{"formula": "CaZr2SeO8", "sg": "Cmmm", "xc": "r2SCAN", "V/N [Å³/atom]": 12}
{"formula": "Sr5Mg", "sg": "P-6m2", "xc": "r2SCAN", "product of resistivity and electron mean free path along the c direction [10⁻¹⁶ Ω m²]": 22.81}
{"formula": "Ca6Al2O", "sg": "C2/m", "xc": "HSE12s", "calculated band gap E_g [eV]": 0.0}
{"formula": "NaAgGa2Te4", "sg": "I-4", "xc": "AM05", "remark": "doubtful: the cell and its end members may not have kept one structure", "excess enthalpy over a mechanical mixture of I-42d AgGaTe2 and I-42d NaGaTe2 [meV per atom]": 22.55}
{"formula": "cubic MnZrF6", "case": "+1% biaxial strain in (001), no Poisson relaxation", "xc": "PBEsol", "lowest q = 0 optical phonon frequency ν_opt (minus sign if imaginary) [1/cm]": 45.25}
{"formula": "Ti6HfAl", "sg": "P-6m2", "case": "+0.5% biaxial strain in the (0001) plane", "xc": "r2SCAN", "V/N [Å³/atom]": 18}
{"formula": "W2InGaO8", "sg": "Imm2", "xc": "HSE06", "V/N [Å³/atom]": 11}
{"formula": "Na2SnTeO6", "sg": "R3", "xc": "r2SCAN+D3(BJ)-ATM", "remark": "without LO-TO splitting", "highest Γ-point phonon frequency [1/cm]": 683}
{"formula": "V5Pd", "sg": "Cmmm", "case": "-0.75% uniaxial strain along [001]", "xc": "HSE06", "calculated band gap E_g [eV]": 0.0}
{"formula": "CuAu-I Ga0.5Al0.5As", "xc": "r2SCAN+D3(BJ)", "remark": "doubtful: it includes the strain energy of another functional's geometry", "energy difference ΔE with respect to the R3m phase [meV per atom]": 1.21}
{"formula": "GaAl4N2P3", "sg": "I-4m2", "xc": "PBEsol", "V/N [Å³/atom]": 16}
{"formula": "Al2Ir", "sg": "C2/m", "xc": "AM05", "density of states within about 0.2 eV of the Fermi energy [states/eV per atom]": 0.380}
{"formula": "Ti3SnO8", "sg": "P-43m", "xc": "HSE12s+SOC", "calculated band gap E_g [eV]": 4.3}
{"formula": "RuPt5", "sg": "Cmmm", "xc": "MACE-MPA-0 (machine-learned potential)", "V/N [Å³/atom]": 15}
{"formula": "Ba2Sr4Ni2SO7", "sg": "P-1", "xc": "HSE06", "remark": "doubtful", "directional harmonic mean hole mass ⟨1/m_h*⟩⁻¹ [mₑ]": 4.257}
{"formula": "MgCoGe", "sg": "P4/nmm", "case": "+1.5% isotropic strain within the (001) plane", "xc": "LDA", "lowest q = 0 optical phonon frequency ν_opt (minus sign if imaginary) [1/cm]": 142.7}
{"formula": "diamond cubic Sn", "xc": "r2SCAN", "density of states within about 0.4 eV of the Fermi energy [states/eV per atom]": 0.062, "max. Γ phonon freq. (computed cell) [1/cm]": 188.9}
{"formula": "Al2B3N5", "sg": "I-4m2", "case": "under 8 GPa pressure", "xc": "DD-PBE0", "calculated band gap E_g [eV]": 4.2}
{"formula": "Pt2Pd3", "sg": "I4/mmm", "xc": "SevenNet-l3i5 (machine-learned potential)", "Hill-averaged shear modulus G_H [GPa]": 57.09, "Hill-averaged Young's modulus [GPa]": 155.9, "C11 [GPa]": 301.8, "C12 [GPa]": 110.3, "C13 [GPa]": 169.1, "C33 [GPa]": 233.1}
{"formula": "CuBi3O6", "sg": "P2/m", "xc": "LAK", "remark": "doubtful: it includes the strain energy of another functional's geometry", "formation energy [eV/atom]": -1.2}
{"formula": "Ga4SnO8", "sg": "C2/m", "xc": "B3LYP", "calculated band gap E_g [eV]": 4.3}
{"formula": "Mg3ZrAg4", "sg": "P4/mmm", "xc": "PBEsol", "formation energy [eV/atom]": -0.2}
{"formula": "Hf2Ta2C3N", "sg": "Pmmm", "xc": "PBEsol", "elastic Debye temperature θ_D [K]": 555.2}
{"formula": "Ca2SnO4", "sg": "Pbam", "xc": "HSE06+BSE", "index of refraction at 589 nm (excitons included)": 2.028}